Calculations on the etch step (*N)SiF3 + CH3F(g) → *N(CH3) + SiF4(g) (CH3F breaking the last Si-N back bond; once the site has reacted with 2 HF) on F/NH-terminated β-Si3N4(0001) (6.0 F/nm², 6.0 NH/nm²) (1.50 nm² cell) with HSE06-D3(BJ)//r2SCAN+rVV10 with a CCSD(T) cluster correction (remark: not checked against measurements) yield an adsorption energy before reaction (negative if bound) of -0.35 eV, a reaction energy (from the separated reactants to the separated products) of -0.81 eV, a reaction energy (from the separated reactants to the adsorbed products, before desorption) of -1.13 eV and a desorption energy of the gaseous product of 0.32 eV.
Calculations on Y incorporated on the Zr sublattice neighboring a vacancy on the O sublattice (Y_Zr–V_O) in HfO4Zr (space group Pc, no. 7) (on the O site with 1 Hf + 2 Zr neighbours at a mean 2.11 Å, net spin 0 μB at charge +1 and 1 μB at charge 0) with DD-r2SCAN (remark: the host also self-traps holes; such values missed their lab check) yield a vertical emission energy if radiative (hole capture at charge 0) of 3.02 eV and a vertical photoionization energy (hole release from charge +1) of 5.43 eV.